Calculated properties

H$_2$O on defective single-layer MoS$_2$ (unsupported), with 1 in 16 S sites of the top S layer vacant, adsorbed without dissociation, 0.72/nm² / r²SCAN+rVV10 / closest-contact distance between adsorbate H and surface S atoms not bonded to each other: 2.84 angstrom / largest adsorption-induced change in O-H bond length: 0.003 angstrom